First-principles data

r2SCAN+rVV10 run on Gd2SBr2 (R-3m) finished: mass per unit volume = 6.35 g/cm3, energy above the convex hull of competing phases = -15 meV/atom, energy of cohesion = 5.05 eV atom⁻¹
r2SCAN+U run on manganese(III) fluoride (MnF₃) (C2/c, #15) finished: mass per unit volume = 3.67 g/cm3, energy above the convex hull of competing phases = -92 meV/atom; vs experiment: density = 3.701 g/cm³ (monoclinic, VF3 type, powder, 291 K, X-ray diffraction)
r2SCAN+U+rVV10 run on MnTlO₂ (C2/m, #12) finished: mass per unit volume = 8.91 g/cm3, energy above the convex hull of competing phases = 70 meV/atom
DFT (r2SCAN) run on CuAgLiF₄ (I4̄, #82) finished: mass per unit volume = 4.57 g/cm3, energy of cohesion = 3.64 eV atom⁻¹
DFT (r2SCAN) run on AgRbO₂ (Cmcm, #63) finished: mass per unit volume = 4.42 g/cm3, energy above the convex hull of competing phases = -38 meV/atom, energy of cohesion = 3.08 eV atom⁻¹
DFT (r2SCAN) run on ferroelectric lithium tantalate finished: mass per unit volume = 7.45 g/cm3, energy above the convex hull of competing phases = -38 meV/atom, energy of cohesion = 6.56 eV atom⁻¹; vs experiment: density = 7450 kg/m³ (single crystal, trigonal 3m)
DFT (r2SCAN) run on AgYSe₂ (P2₁2₁2₁, #19) finished: mass per unit volume = 5.90 g/cm3, energy above the convex hull of competing phases = 10 meV/atom, energy of cohesion = 4.44 eV atom⁻¹; vs experiment: density = 5.79 g/cm³ (orthorhombic, AgErSe2 type, X-ray density)
DFT (PBEsol) run on La2MgSi2 (P4/mbm) finished: mass per unit volume = 4.86 g/cm3, total density of states (TDOS) at EF = 0.45 per eV per atom